{"compound": "VSi2O6", "space_group": "C2/c", "system": "(001)-oriented surface, t_film = 5.0 Å", "method": "r2SCAN+rVV10", "maximum local spin moment [Bohr magnetons]": 0.826}
{"compound": "beta-TaNO", "space_group": "P21/c", "system": "(110) surface, 10.5 Å film", "method": "r2SCAN", "electron affinity χ [eV]": 3.4}
{"compound": "CrSnS2", "space_group": "P-1", "method": "r2SCAN", "DOS near E_F (about ±0.4 eV) [states/eV per atom]": 0.355, "maximum local spin moment [Bohr magnetons]": 2.786}
{"compound": "TaNi4Ga", "space_group": "C2/m", "system": "(100) surface, 6.4 Å film", "method": "optB88-vdW", "calculated energy band gap [eV]": 0.0}
{"compound": "ScIr2Ga4", "space_group": "R-3m", "system": "(0001)-oriented surface, t_film = 6.9 Å", "method": "vdW-DF-cx", "remark": "doubtful: it includes the strain energy of another functional's geometry", "specific surface energy [J/m2]": 1.6}
{"compound": "CrAl4", "system": "(101)-oriented film, approximately 12 Å in thickness, {215}-oriented in the parent tetragonal frame, gold in place of the outermost aluminum", "method": "HSE06", "calculated energy band gap [eV]": 0.0}
{"compound": "Ga4PAs3", "space_group": "P3m1", "system": "neutral phosphorus-on-gallium antisite (site 6 of 8), periodic cell with 48 atoms", "method": "BEEF-vdW", "remark": "doubtful", "net magnetic moment of the simulation cell (spin only) [Bohr magnetons]": 0.124, "maximum local spin moment [Bohr magnetons]": 0.022}
{"compound": "hcp Ru", "space_group": "P63/mmc", "system": "As substituting for Ru, 1 in 36", "method": "HSEsol", "DOS near E_F (about ±0.4 eV) [states/eV per atom]": 0.610}
{"compound": "Co2NiAl", "space_group": "I-4m2", "method": "MACE-MPA-0 (machine-learned potential)", "volume per atom [Å^3/atom]": 11}
{"compound": "Mn2Hg5", "system": "(100)-oriented film, slab thickness of about 10 Å", "method": "HSE06", "calculated energy band gap [eV]": 0.0}
{"compound": "In3AlSb4", "space_group": "C2/m", "method": "HSE06", "calculated energy band gap [eV]": 0.0}
{"compound": "LaNiAgSi2", "space_group": "P4/nmm", "system": "neutral nickel vacancy, 30 atoms per supercell, pure elements as reference", "method": "PBEsol", "E_form [eV]": 2.4}
{"compound": "SrCu2O3", "space_group": "Cmmm", "method": "r2SCAN+D3(BJ)", "DOS near E_F (about ±0.4 eV) [states/eV per atom]": 0.298}
{"compound": "Mn8Co", "space_group": "I4/mmm", "method": "MEAM (force field)", "remark": "not the ground state", "elastic stiffness c44 [GPa]": 63.97, "isotropic Poisson ratio (VRH)": 0.366, "aggregate compressional wave velocity V_P [km/s]": 5.154, "v_t (polycrystal) [km/s]": 2.367, "Debye temperature derived from elastic moduli [K]": 344.5}
{"compound": "Ga3Al5P8", "space_group": "R3m", "system": "neutral gallium vacancy (site 3 of 3), 48 atoms per supercell, pure elements as reference", "method": "rSCAN", "remark": "doubtful: it includes the strain energy of another functional's geometry", "E_form [eV]": 5.0}
{"compound": "CaIrP", "space_group": "P2_13", "system": "gold-on-iridium substitution, 1/8 substitution", "method": "PBEsol", "substitution energy E_sub [eV]": 0.6}
{"compound": "K2IBr3", "space_group": "C2/m", "method": "WC", "E_form [eV per atom]": -1.5}
{"compound": "V2Sn2S3Se5", "space_group": "Cm", "system": "sheet, 2 layers", "method": "r2SCAN+D3(BJ)", "remark": "doubtful", "cleaving energy [J/m2]": 0.4}
{"compound": "CrB-type YSi", "space_group": "Cmcm", "method": "r2SCAN+SOC", "DOS near E_F (about ±0.4 eV) [states/eV per atom]": 0.493}
{"compound": "PtSeTe", "space_group": "C2/m", "system": "sulfur-on-selenium substitution (site 2 of 2), 1/12 substitution", "method": "rVV10", "DOS near E_F (about ±0.4 eV) [states/eV per atom]": 0.369}
{"compound": "Ti6Ga2C", "space_group": "Fm-3m", "system": "(111) surface, 14.0 Å film", "method": "r2SCAN", "remark": "doubtful", "spin polarization ratio near the Fermi energy [%]": -25.48}
{"compound": "MgO2", "space_group": "Pa-3", "system": "Ag substituting for Mg, 1 in 16", "method": "PBEsol", "substitution energy E_sub [eV]": 6.4}
{"compound": "Ca2CuGa3Al4", "space_group": "C222", "system": "indium-on-gallium substitution (5-fold site), 1/9 substitution", "method": "r2SCAN", "lattice constant a [Å]": 5.942, "b lattice parameter [Å]": 5.948, "lattice parameter c [Å]": 11.08, "average nearest-neighbor distance at the 5-coordinate dopant site [Å]": 2.739, "relative change in volume per atom [%]": 1.889}
{"compound": "Cd2ZnHg5S2Te6", "space_group": "Cm", "method": "SevenNet-0 (machine-learned potential)", "v_t (polycrystal) [km/s]": 1.179, "Debye temperature derived from elastic moduli [K]": 123.3}